We ran r2SCAN meta-GGA on ScCoSb in P-62m and found that its net spin moment is 0.00 μB per atom.
We ran r2SCAN meta-GGA on the neodymium cobalt phosphide NdCo5P3 in Pnma and found that its Co–P nearest-neighbor distance is 2.13 Å and its Nd–P nearest-neighbor distance is 2.84 Å.
When InTaVO$_6$ in C2/c, no. 15 is calculated with r²SCAN+U, the J$_s$ is 0.11 T.
We ran r2SCAN meta-GGA on Fe$_3$Ni$_6$Rh in P2$_1$/m, no. 11 and found that its Fe–Ni nearest-neighbor distance is 2.43 Å, its smallest nickel–nickel separation d$_{min}$ is 2.47 Å and its Ni–Rh nearest-neighbor distance is 2.52 Å.